Simulation summary

Al2V5C3 (R-3m, no. 166); SevenNet-l3i5 (machine-learned potential); Hill shear modulus: 64.63 GPa; Young's modulus E in the Hill approximation: 172.1 GPa; elastic constant C11: 259.7 GPa; elastic constant C12: 124.0 GPa; elastic constant C13: 130.2 GPa; elastic constant C33: 246.7 GPa
Hf8SiC3 (R-3m, no. 166); r²SCAN; E_form: -0.59 eV/atom
MgGe6 (Cmcm, no. 63); GGA-PBEsol; calculated E_g: 0.00 eV
AgS (C2/c, no. 15); r²SCAN (remark: doubtful: two programs disagree under PBEsol); mean nearest-neighbour distance: 2.440 Å; average first-shell bond length around the Ag site: 2.474 Å
NbZrF6 (Fm-3m, no. 225); GGA-PBEsol (remark: doubtful: a missing or small moment may come from starting with too little spin, or none); E_form: -2.97 eV/atom
ordered In0.5Sc0.5N (P3m1, no. 156); DFT-LDA (remark: doubtful: it includes the strain energy of another functional's geometry); E_form: -1.28 eV/atom
GaAl2Rh3Zr3 (Amm2, no. 38); PBEsol+DMFT; maximum dynamically screened moment of a d shell in the paramagnetic state: 0.026 μB; maximum short-time (τ = 0) d-shell moment: 1.222 μB; quasiparticle mass enhancement: 1.028
Ta2Al3Y3O14 (C2, no. 5); MACE-MPA-0 (machine-learned potential); cell volume per atom: 14.2 Å³/atom
PbNb5 (Cmmm, no. 65); PET-MAD-S 1.6 (machine-learned potential); cell volume per atom: 19.0 Å³/atom
IF5 (Cmc2_1, no. 36), P = 1 GPa; G0W0+BSE; E_b^exc of the direct-exciton ground state: 2.561 eV; lowest dipole-allowed exciton energy: 6.119 eV; refractive index at 589 nm including excitonic effects: 1.533
TlYB2O6 (R-3, no. 148); MACE-MPA-0+D3(BJ) (machine-learned potential); cell volume per atom: 11.9 Å³/atom
Fe2Mn2Sc4Si3Ge (Pm, no. 6), +1.5% biaxial strain parallel to (010); r²SCAN; cell volume per atom: 16.6 Å³/atom
stannite-type ZnCu2SiTe4, +2.4% biaxial (001) strain at constant perpendicular cell length; optB88-vdW; strain energy: 10.94 meV atom⁻¹; average in-plane stress (tensile positive): 2.324 GPa
TaZrSe2Te2 (P-3m1, no. 164), P = 1 GPa; OFR2; mean density of states in a window of roughly ±0.2 eV centred on E_F: 0.477 states/eV per atom
LaNiNb2O7Cl (P4/mmm); AM05; mean density of states in a window of roughly ±0.4 eV centred on E_F: 0.392 states/eV per atom; degree of spin polarisation around E_F: -41.95 %; max. atomic spin moment m_s: 0.594 μB
SnAgGe2Te4 (P2/m, no. 10), +1.5% [010] uniaxial strain; HSE; calculated E_g: 0.00 eV
Cr2SrO5 (P2_1/m, no. 11); HSE; cell volume per atom: 13.1 Å³/atom
Y2Mn2Ga2B (C2/m); HSE; calculated E_g: 0.00 eV
Ca6Ga2O (Fm-3m); HISS; cell volume per atom: 26.3 Å³/atom
P13C2 (R-3m, no. 166); PET-MAD-S 1.6 (machine-learned potential); cell volume per atom: 18.0 Å³/atom
VS2H (R3m), +3% uniaxial strain along [1-100], other dimensions held; r²SCAN; direction-averaged hole mass m_h (harmonic mean): 1.492 m_e
ZrHfGe2O8 (C2/m, no. 12); r²SCAN; direction-averaged hole mass m_h (harmonic mean): 1.684 m_e; Hill shear modulus: 120.2 GPa; Young's modulus E in the Hill approximation: 308.1 GPa; VRH Poisson's ratio: 0.282; longitudinal acoustic velocity (polycrystalline average): 7.618 km s⁻¹
Ti2MnS4 (C2/m, no. 12), P = 2 GPa; r²SCAN; mean density of states in a window of roughly ±0.2 eV centred on E_F: 0.345 states/eV per atom; degree of spin polarisation around E_F: -37.18 %; max. atomic spin moment m_s: 3.497 μB
Ga6In2Y (P6/mmm, no. 191); optB88-vdW (remark: doubtful: it includes the strain energy of another functional's geometry); E_form: -0.11 eV/atom
SnPtCd2 (Cmc2_1, no. 36), -0.5% [001] uniaxial strain; r²SCAN; longest Cd bond length in the first coordination shell: 3.550 Å; mean lateral strain ε_lat: 0.202 %
Nb3Se2 (I4/mmm, no. 139), +2% biaxial strain parallel to (001); rev-vdW-DF2; mean density of states in a window of roughly ±0.2 eV centred on E_F: 0.472 states/eV per atom; strain energy: 15.86 meV atom⁻¹; average in-plane stress (tensile positive): 6.460 GPa
Ir4ScMg (F-43m, no. 216), -1% [111] uniaxial strain; r²SCAN; lattice parameter along the a axis: 7.326 Å; mass density: 14.16 g/cc; mean nearest-neighbour distance: 2.723 Å; minimum first-shell distance around Ir: 2.576 Å; longest Ir bond length in the first coordination shell: 2.606 Å; mean lateral strain ε_lat: 0.290 %
Ga2In3As3Sb2 (I-4m2, no. 119), uniaxial [100] strain of -2.4%, laterally clamped; HSE; calculated minimum direct band gap: 0.254 eV
GaCaNO (Pca2_1, no. 29); mBJ; calculated E_g: 3.69 eV
BeO2 (Pa-3, no. 205); GGA-PBEsol; E_form: -1.53 eV/atom
Zn2Mg2SSe3 (P3m1); PET-OMAD-S (machine-learned potential); cell volume per atom: 23.4 Å³/atom
Ni8IrCoNb2 (P-4m2, no. 115), +1.6% [100] uniaxial strain; GGA-PBEsol; lattice parameter c: 6.514 Å; mass density: 10.65 g/cc; mean nearest-neighbour distance: 2.432 Å; minimum first-shell distance around Nb: 2.701 Å; longest Nb bond length in the first coordination shell: 2.873 Å; mean lateral strain ε_lat: -0.445 %